the gas-phase dissociative electron attachment e⁻ + TaOF2 → TaF2 + O⁻ by PBE0-D3(BJ)//ωB97X-D3(BJ) (remark: not checked against measurements; a ground state's spin is unsure) → thermochemical threshold energy at 0 K 6.43 eV
gas-phase dissociative electron attachment e⁻ + ZrCl2(NMe2) → ZrCl2 + NMe2⁻ by r2SCAN-D4//ωB97X-D3(BJ) (remark: not checked against measurements) → thermochemical threshold energy at 0 K 3.56 eV
gas-phase ion-pair formation e⁻ + GeMe3(OCH2CF3) → GeMe2(OCH2CF3)⁺ + CH3⁻ + e⁻ by r2SCAN-D4//ωB97X-D3(BJ) (remark: not checked against measurements) → thermochemical threshold energy at 0 K 9.75 eV
gas-phase dissociative electron attachment e⁻ + TiEtCl → TiEt + Cl⁻ by ωB97M-V//ωB97X-D3(BJ) (remark: not checked against measurements) → thermochemical threshold energy at 0 K 1.48 eV
gas-phase dissociative ionization e⁻ + BMe(OH2) → BMe⁺ + H2O + 2 e⁻ by PBE0-D3(BJ)//ωB97X-D3(BJ) (remark: not checked against measurements) → thermochemical threshold energy at 0 K 8.76 eV
the gas-phase ion-pair formation e⁻ + SiF2I2 → SiF2I⁺ + I⁻ + e⁻ by ωB97M-V//ωB97X-D3(BJ) (remark: not checked against measurements) → thermochemical threshold energy at 0 K 8.29 eV
dissociative electron attachment to gas-phase MoHF2 yielding MoHF⁻ + F by B2GP-PLYP-D3(BJ)//ωB97X-D3(BJ) (remark: not checked against measurements) → thermochemical threshold energy at 0 K 4.14 eV
gas-phase RuH⁺ production via e⁻ + RuH(PF3) → RuH⁺ + PF3 + 2e⁻ by r2SCAN-D4//ωB97X-D3(BJ) (remark: not checked against measurements; a ground state's spin is unsure) → thermochemical threshold energy at 0 K 10.59 eV
the gas-phase dissociative ionization e⁻ + GeCpCl3 → GeCpCl2⁺ + Cl + 2 e⁻ by ωB97M-V//ωB97X-D3(BJ) (remark: not checked against measurements) → thermochemical threshold energy at 0 K 11.05 eV
dissociative electron attachment to gas-phase CoH2Cl yielding CoH2⁻ + Cl by PBE0-D3(BJ)//ωB97X-D3(BJ) (remark: not checked against measurements; a ground state's spin is unsure; a species has a lower, rearranged form) → thermochemical threshold energy at 0 K 0.76 eV
gas-phase dissociative ionization e⁻ + Zr(vinyl)Cl3 → Zr(vinyl)Cl2⁺ + Cl + 2 e⁻ by ωB97M-V//ωB97X-D3(BJ) (remark: not checked against measurements) → thermochemical threshold energy at 0 K 11.93 eV
gas-phase dissociative attachment (e + CoCl(NH2) → NH2 + CoCl⁻) by PBE0-D3(BJ)//ωB97X-D3(BJ) (remark: not checked against measurements) → thermochemical threshold energy at 0 K 1.92 eV